First-principles data

MgO [Fm-3m], Sc on Mg's site, in its lowest form at each charge
functional: r²SCAN
remark: the supercell may bias an open shell's anisotropy; not checked against measurements
minimum principal component of the elastic dipole tensor for q = 0 (positive = expansive): 4.7 eV
middle principal value of the elastic dipole tensor Pij at q = 0 (positive = expands the crystal): 7.6 eV
maximum eigenvalue of the elastic dipole tensor Pij for q = 0 (positive = expansive): 7.6 eV

alpha-quartz SiO2 [P3221], vacancy of O next to a vacancy of O, in its lowest form at each charge
functional: r²SCAN
remark: the supercell may bias an open shell's anisotropy; not checked against measurements
lowest of the three principal elastic dipole components, charge -1, Fermi level pinned to the VBM (positive = lattice dilation): -6.3 eV
P2 (principal elastic dipole components ordered P1 ≤ P2 ≤ P3, positive = expansive), q = -1, EF = E_VBM: -1.3 eV
largest principal value of the elastic dipole tensor in charge state -1 with the Fermi level at the VBM (positive for lattice expansion): 0.7 eV

zinc-blende Si0.5Ge0.5 [F-43m], nearest-neighbor P(Si)–P(Ge) pair, ordered alloy, lowest-energy configuration for each charge state
functional: r²SCAN
remark: not checked against measurements
lowest of the three principal elastic dipole components, charge +1, Fermi level pinned to the VBM (positive = lattice dilation): -5.0 eV
P2 (principal elastic dipole components ordered P1 ≤ P2 ≤ P3, positive = expansive), q = +1, EF = E_VBM: -5.0 eV
largest principal value of the elastic dipole tensor in charge state +1 with the Fermi level at the VBM (positive for lattice expansion): 5.8 eV

HfO2 [Pca21], C on O's site next to C on O's site, in its lowest form at each charge
functional: r²SCAN
remark: the supercell may bias an open shell's anisotropy; not checked against measurements
lowest of the three principal elastic dipole components, charge +1, Fermi level pinned to the VBM (positive = lattice dilation): -3.2 eV
P2 (principal elastic dipole components ordered P1 ≤ P2 ≤ P3, positive = expansive), q = +1, EF = E_VBM: 10.9 eV
largest principal value of the elastic dipole tensor in charge state +1 with the Fermi level at the VBM (positive for lattice expansion): 23.1 eV